- Co3Mg on amorphous ZrO2: r2SCAN meta-GGA (remark: a learned potential made the glass; this method failed a lab check: effective work function on HfO₂) EWF 3.580 eV
- FeAs on top of ZnO (10-10): r2SCAN with HSE06 band edges (remark: this method failed its lab check) n-SBH -0.06 eV, p-SBH 2.56 eV
- Ti₃Ir on top of O-terminated diamond (111): r2SCAN meta-GGA energy per unit interface area -6.37 J m⁻²
- crystalline Hf on amorphous HfSiO4 with 7 O/nm² between them: r2SCAN meta-GGA (remark: a learned potential made the glass) vacuum WF of the gate electrode with the dielectric removed 3.848 eV, work of adhesion Wad for rigid separation 1.988 J m⁻²
- baddeleyite-type ZrO₂ (001)/Cu (111) interface: r2SCAN+rVV10 (remark: this method failed a lab check: a work of adhesion's change between two substrates) work of separation W_sep 1.05 J m⁻², work of adhesion (limited to the metal's work of cohesion) 1.05 J m⁻², contact angle (CA) 116 deg [expt.: Cu on ZrO2: work of adhesion 0.65 J/m² (liquid metal)]
- TiIr on top of diamond (100): r2SCAN with HSE06 band edges (remark: this method failed its lab check) n-SBH 4.00 eV, p-SBH 1.30 eV
- MoC (10−10)/Os (0001) interface: r2SCAN+rVV10 work of separation W_sep 5.37 J m⁻², work of adhesion (limited to the metal's work of cohesion) 5.37 J m⁻², contact angle (CA) 62 deg, interface distance d_int 1.53 angstrom
- Fm-3m BaF2(111) on I41/amd Mo2N(100): r2SCAN+rVV10 (remark: this method missed its lab check) out-of-plane static dielectric constant of the film material (bulk value) 7.33, bulk ε∞ of the film material along the surface normal 2.30
- ZrZn₂ on top of SiGe (110): r2SCAN meta-GGA energy per unit interface area 0.17 J m⁻²
- Ti₅Si₃ on top of Cd₂SeTe (110): r2SCAN with HSE06 band edges (remark: this method failed a lab check: a barrier's change between two contacts on one III–V crystal; this method failed a lab check: a barrier's change between two nitrides or other such compounds on Si or Ge) n-SBH -0.38 eV, p-SBH 1.48 eV
- interface of Ga₀.₆₈₇₅Al₀.₃₁₂₅Sb with In₀.₀₆₂₅Al₀.₈₁₂₅Ga₀.₁₂₅Sb, coherently strained to (001)-oriented InAs₀.₆₂₅Sb₀.₃₇₅: HSE06 + SOC conduction band lineup (second layer measured from the first layer) 0.352 eV, valence band lineup (first layer measured from the second layer) 0.271 eV, theoretical band gap of the first layer 0.691 eV, theoretical band gap of the second layer 1.314 eV
- Cmm2 V2MoO8(010) on I4/mmm KrF2(101): r2SCAN+rVV10 with HSE06 band edges valence band lineup (film measured from the substrate) 1.20 eV, conduction band lineup (film measured from the substrate) -1.49 eV
- P63/mmc V2AlC(0001) on Cmcm Ta3N5(110): r2SCAN+rVV10 (remark: this method failed a lab check: work of separation) work of separation W_sep 3.36 J m⁻²
- O interstitial at the PtSi/Si₀.₅Ge₀.₅ interface with PtSi(110) ∥ Si₀.₅Ge₀.₅(111), 1.25·10¹⁴ at./cm²: r2SCAN meta-GGA (remark: another sort of site lies lower; the Fermi level reaches a band edge; an idealized interface; this method failed its lab check) ΦBn 0.65 eV, Schottky barrier height for holes -0.06 eV
- NaYS₂ (10-14)/SiGe (110) interface: r2SCAN+rVV10 with HSE06 band edges valence band lineup (film measured from the substrate) -2.55 eV, conduction band lineup (film measured from the substrate) -0.37 eV
- interface of NaNbO₃ with LaAlO₃, coherently strained to (001)-oriented LaAlO₃: a dielectric-dependent hybrid + SOC valence band lineup (first layer measured from the second layer) -0.085 eV, theoretical band gap of the first layer 3.529 eV, theoretical band gap of the second layer 5.680 eV